Computed values

| Formula | Symmetry | System | Theory | Remark | Result |
|---|---|---|---|---|---|
| In/Nb co-substituted Pca2₁ ZrO₂ (In on 6.25% of cation sites, Nb on 6.25% of cation sites) | - | stress-free, one quasi-random Zr28In2Nb2O64 cell, uniform polarization reversal through the tetragonal structure | PBEsol | not checked against measurements | polarization reversal barrier 37.5 meV per formula unit; E_reversed − E_initial (dopants fixed in place) -0.8 meV per formula unit; ferroelectric polarization Ps along c, half of the total reversal 2P_s 54.2 μC/cm2 |
| interstitial O in amorphous In-Ga-Zn oxide (In:Ga:Zn = 2:1:3) | - | at a site where it rests at charge 0 as a peroxide ion, with O bonded to Zn at 2.01 Å, Zn at 2.01 Å, Zn at 2.05 Å, and O bonded to Zn at 1.92 Å, In at 2.20 Å | r2SCAN | a learned potential made the glass; not checked against measurements, and a related check on crystals missed; a single hole may be bound too weakly; one site in one model | (0/-) thermodynamic transition level below the conduction band edge 0.57 eV; (-/2-) thermodynamic transition level below the conduction band edge 0.86 eV; (0/-) thermodynamic transition level above the valence band edge 0.56 eV; (-/2-) thermodynamic transition level above the valence band edge 0.27 eV |
| reaction Ti(CH3CH(CH2)CH3)F3* → Ti(CH3C(CH2)CH3)F3* + H* on Al-terminated γ-TiAl(110) | - | - | RPBE//rev-vdW-DF2 | this method puts whole depositions too far uphill | reaction energy for separately adsorbed reactants and products 0.32 eV |
| amorphous InGaZnO4 (cooled at 3 K/ps) | - | O atom (neighbours Ga at 1.89 Å (which has 5 O), Zn at 2.11 Å (5 O), In at 2.13 Å (6 O), In at 2.25 Å (6 O)), defect-free, quenched sample 8 | LAK ΔSCF on r²SCAN geometries | not checked against measurements; a learned potential made the glass | oxygen 1s core-level binding energy minus its mean value in the film without defects 0.21 eV |
| O₂ dissociation (O₂* → 2 O*) on Ru(0001) with 5.9 preadsorbed C₂H₅ per nm² | - | 1.02 nm² cell | harmonic transition-state theory on rev-vdW-DF2 | this method missed its lab check on clean surfaces' barriers; an adsorbed state may be short-lived; no saddle was found on the path | log10 kf(200 °C) in s⁻¹ 12.7; log10 kf(300 °C) in s⁻¹ 12.8; log10 kf(400 °C) in s⁻¹ 12.9 |
| amorphous InGaZnO_x (In/Ga/Zn molar ratio 1/3/6) | - | O atom (bonded to 1 Ga and 3 Zn; 3.93 Å from the defect) at interstitial H (charge +1; as a hydroxyl; nearest metals Ga at 2.4 Å, Zn at 2.4 Å, Zn at 2.6 Å, Ga at 3.2 Å and Zn at 3.4 Å) | HSE06 on r²SCAN geometries | such values missed their lab check; a learned potential made the glass | ¹⁷O NMR quadrupolar coupling parameter C_Q -2.50 MHz |
| zinc-blende Si₀.₅Ge₀.₅ | - | complex formed by substitutional B on the Ge site and a Si-site vacancy, an ordered alloy, net spin 1 μB at charge 0 and 2 μB at charge -1 | DD-r²SCAN | the spin is unsure; such values missed their lab check | free-to-bound emission linewidth at 0 K (electron capture in charge state 0) 0.09 eV; emission FWHM at 0 K for hole capture in charge state -1 0.06 eV |
| interstitial hydrogen in amorphous indium gallium zinc oxide (In:Ga:Zn = 2:3:1) | - | mean over sites | HISS | a learned potential made the glass; not checked against measurements | lowest single-hop oxygen-to-oxygen proton migration barrier, charge +1 0.71 eV |
| Ti at the Σ13 (431)[-111] symmetric tilt grain boundary in bcc Mo | - | substituting for Mo, 3.95 solute atoms per nm² | r²SCAN + Landauer transport | this method missed its lab check on pure metals' clean boundaries; the solute hardly binds there; the solute's site lies off the boundary plane; may not be converged | solute-induced increase in specific grain boundary resistance 0.034 fΩ m²; area-specific resistance 0.844 fΩ m²; average electron reflection coefficient 50.0 %; area-normalised Landauer conductance, G/A 0.5917 ×10¹⁵ S/m² |
| amorphous InGaZnO_x (In/Ga/Zn molar ratio 2/1/1) | - | Zn atom (bonded to 3 O; 3.99 Å from the defect) at interstitial H (charge +1; as a hydroxyl; nearest metals Zn at 2.4 Å, Ga at 2.5 Å, In at 2.7 Å, Zn at 2.8 Å and Ga at 3.1 Å) | LAK on r²SCAN geometries | such values missed their lab check; a learned potential made the glass | ⁶⁷Zn quadrupole coupling C_Q (eQV_zz/h) 53.7 MHz |
| the gas-phase dissociative electron attachment e⁻ + B(tBu)Cl2 → B(tBu)Cl + Cl⁻ | - | - | PBE0-D3(BJ)//ωB97X-D3(BJ) | not checked against measurements | 0 K thermochemical threshold energy 1.62 eV |
| a-GaZnO (Ga:Zn = 1:2) | - | Ga atom (bonded to 4 O; 3.11 Å from the defect) at an O vacancy (charge +2; the missing O was bonded to 4 Zn; nearest metals Zn at 2.2 Å, Zn at 2.6 Å, Zn at 3.0 Å, Ga at 3.1 Å and Zn at 3.2 Å) | HSE06 on r²SCAN geometries | such values missed their lab check; a learned potential made the glass | ⁷¹Ga quadrupolar coupling constant C_Q 19.2 MHz |
| V_O in an m-HfO₂(010) stack with Mo(110) electrodes on both sides and 5.6 excess O/nm² | - | 4.7 Å from the electrode's outer plane at interface 2, in the monoclinic HfO2, at a site bonded to 3 Hf, 9.4×10¹³ per cm² | LAK | one site in one model | charge state at the electrode Fermi level 1 e; number of electrons transferred from the defect to the electrode (Bader) 0.40 |
| SiMe2Cl2 adsorbed on amorphous HfO2 with 6.7 OH per nm² | - | coverage 0.84 per nm², intact | r²SCAN+rVV10 | one small patch, and a learned potential made the glass; at best metastable, as a reacted form is lower in r2SCAN+rVV10; a bond of the surface opens | shortest bond from adsorbate Cl to surface Hf 2.79 Å; shortest bond from adsorbate Si to surface O 1.66 Å; largest change in silicon-chlorine bond length on adsorption 0.328 Å; largest change in silicon-carbon bond length on adsorption 0.028 Å |
| gaseous methoxo(methyl)bis(methylcyclopentadienyl)zirconium (Zr(MeCp)2Me(OMe)) | - | C atom (bonded to H, 2 C and Zr; C-C 1.42 Å, C-Zr 2.52 Å; one of 4 alike), isolated molecule | RPBE ΔSCF on r²SCAN+rVV10 geometries | its lab check passed, but lacked some of these elements | C 1s core ionization energy (vacuum-level reference, calibrated using one measured peak) 289.64 eV; C 1s core-level shift with respect to C bound to 4 H atoms in gaseous CH₄ -1.20 eV |
| zinc-blende AlAs | F-43m | Ta on Al's site, neutral, 2 unpaired electrons | PBEsol | - | isotropic on-site force constant of Ta 14.7 eV/Å² |
| reaction Ti(N(CH3)2)Cp(NH)* → TiCp(NH)* + N(CH3)2* on N/Ti-terminated TiN(100) | - | - | harmonic transition-state theory on RPBE//rev-vdW-DF2 | - | log10 kf(200 °C) in s⁻¹ -3.8; log10 kf(300 °C) in s⁻¹ -0.8; log10 kf(400 °C) in s⁻¹ 1.4; log10(k_rev/s⁻¹) at 300 °C, per site at unit coverages 3.9 |
| bare (110) face of RuAl | - | surface Ru atom (bonded to 6 Al and 4 Ru, and to O of the adsorbate; 0.1 Å above the adsorbate-free surface's top heavy atom; one of 2 alike) beside reacted N2O (split into N2 (on Ru) and O (on Al and Ru)), coverage 1.00 per nm² | r²SCAN ΔSCF on r²SCAN+rVV10 geometries | its lab check passed, but had no case like this; its calibration, in a metal, may not carry over; other products may be lower | Ru 3d5/2 binding energy (referenced to the Fermi level, calibrated to one measured line) 279.06 eV |
| amorphous In-Ga-Zn oxide (In:Ga:Zn = 1:1:4) | - | Ga atom (bonded to 4 O; 3.92 Å from the defect) at an O vacancy (charge 0; the missing O was bonded to 1 In, 1 Ga and 1 Zn; nearest metals Ga at 1.4 Å, In at 1.8 Å, Zn at 2.5 Å, In at 3.5 Å and In at 3.5 Å) | LAK on r²SCAN geometries | such values missed their lab check; a learned potential made the glass; the sign means little, as η is near 1 | ⁷¹Ga quadrupolar coupling constant C_Q 12.0 MHz |
| the reaction Ta((CH3)3CN)(N(CH3)2)(NH)* → Ta((CH3)3CN)(N(CH3)2)* + NH* on N-terminated ε-TaN(10-11) | - | - | rev-vdW-DF2 | this method missed its lab check | forward activation barrier from the adsorbed reactant 0.98 eV |
| wurtzite AlN with La on 25% of the cation sites | - | stress-free, one quasi-random Al36La12N48 cell, single domain | r²SCAN+rVV10 | this method missed its lab check | piezo coefficient d33 6.7 pm/V; piezo coefficient d31 -3.7 pm/V; piezo coefficient d15 -9.2 pm/V; d33,f (clamped film, along c) 4.01 pm/V |
| surface reaction SiCl₄_ad → SiCl₃_ad + Cl_ad on Si-terminated MoSi₂(112) (tetragonal phase) in the presence of 7.3 coadsorbed N per nm² | - | 1.24 nm² cell | optB88-vdW//rev-vdW-DF2 | the same calculation in rev-vdW-DF2 missed its lab check on clean surfaces' barriers; the surface itself rearranges; the layer has a lower arrangement that the search missed; may include a further rebuilding of the surface | forward activation barrier from the adsorbed reactant 0.71 eV |
| clean tantalum (110) surface | - | ordered monolayer of the thiol C10H5F17S (R-SH → RS* + ½ H2, R = 1H,1H,2H,2H-perfluorodecyl) | rev-vdW-DF2 | not checked against measurements; a small difference, which magnifies errors | differential reaction energy per molecule from 2.61 to 3.26 molecules/nm² (negative = favorable) -4.0 eV; differential reaction energy per molecule from 3.26 to 3.72 molecules/nm² (negative = favorable) -2.8 eV |
| amorphous InGaZnO_x (In/Ga/Zn molar ratio 3/1/2) | - | O atom (bonded to 1 In, 1 Ga and 1 Zn at 1.85 to 2.06 Å), defect-free, quenched sample 3 | HSE06 on r²SCAN geometries | such values missed their lab check; a learned potential made the glass | ¹⁷O NMR quadrupolar coupling parameter C_Q 5.38 MHz |
| gas-phase dissociative electron attachment e⁻ + AlMe2(vinyl) → AlMe(vinyl)⁻ + CH3 | - | - | CCSD(T)//ωB97X-D3(BJ) | not checked against measurements | 0 K thermochemical threshold energy 2.47 eV |
| isolated Ag adatom on Cl-terminated Si(100)-(2×1) (one Cl per dimer atom) | - | - | transition-state theory on PBEsol with r²SCAN+rVV10's prefactor | the same calculation in r2SCAN+rVV10 missed its lab check on barriers | per-path rate constant for hopping in the direction with the second-lowest barrier at 25 °C 14000 s⁻¹; per-path rate constant for hopping in the direction with the second-lowest barrier at 100 °C 510000 s⁻¹; per-path rate constant for hopping in the direction with the second-lowest barrier at 250 °C 3.1e+07 s⁻¹; per-path rate constant for hopping in the direction with the second-lowest barrier at 400 °C 3e+08 s⁻¹ |
| gas-phase reaction Hf(N(CH3)2)3Cp + SiH3OH → Hf(N(CH3)2)3(OSiH3) + CpH | - | second reactant: a molecular model of a lone silanol, in its smallest model; surface modeled: silica | transition-state theory with Eckart tunneling on ωB97M-V//ωB97X-D3(BJ) | not checked against measurements | log10 of the ratio of reaction rate to collision rate at 100 °C in the high-pressure limit -12.5; log10 of the ratio of reaction rate to collision rate at 200 °C in the high-pressure limit -11.2; log10 of the ratio of reaction rate to collision rate at 300 °C in the high-pressure limit -10.3; log10 of the ratio of reaction rate to collision rate at 400 °C in the high-pressure limit -9.7 |
| O-deficient site (V_O) with added N close to the a-HfO₂/a-InGa₃Zn₂O₈ interface | - | 2.5 Å into the amorphous InGa3Zn2O8 from interface 1 | HISS | one site in one model; shallow levels aren't counted; includes a wider rearrangement of the stack; its depth differs with its charge | stable charge state at the a-InGa₃Zn₂O₈ VBM 4 e; stable defect charge for the Fermi level at the bottom of the conduction band of amorphous InGa₃Zn₂O₈ -1 e |
| amorphous SiO₂ surface with an OH density of 4.1 nm⁻² | - | reaction OH* + MeSH → SMe* + H2O (MeSH = methanethiol), 1.45 nm² cell | HSE06-D3(BJ)//r²SCAN+rVV10 | r2SCAN+rVV10 missed its lab check on barriers; one patch of a glass that a learned potential made; the reference surface relaxed to a lower form; the slab has a lower form | ETS − E(separated reactants) 1.10 eV |
| β-Si₃N₄(0001) with NH₂ and NH coverages of 6.0 and 6.0 nm⁻² | - | band of the scissor of NH2 bonded to Mo (one mode per cell) at the reacting site after the step N-MoCl4* + NH3 → N-MoCl3(NH2)* + HCl (earlier: MoCl5 binds at N-H and loses Cl as HCl; one surface proton had also moved), 1.5 nm² cell | rev-vdW-DF2 | not checked against measurements; the product may have lower forms | IR intensity per cell with the field normal to the surface 18 km/mol |
| amorphous InGaZnO_x (In/Ga/Zn molar ratio 1/2/1) | - | Ga atom (bonded to 4 O at 1.80 to 1.86 Å), defect-free, quenched sample 1 | r²SCAN with semicore states | such values missed their lab check; a learned potential made the glass | ⁷¹Ga quadrupolar coupling constant C_Q -11.1 MHz |
| cubic ZnTe | F4̄3m | substitutional Sb solute on the Te site at a coherent (111) twin boundary, a rotation twin, charge -1 | PBEsol on r²SCAN geometries | not checked against measurements | dopant segregation energy at the site closest to the fault plane, taken from the side of the polar fault with the lower dopant energy, negative values meaning segregation is favored 0.012 eV; dopant segregation energy at the most favorable site near the fault, taken from the side of the polar fault with the lower dopant energy, negative values meaning segregation is favored 0.000 eV |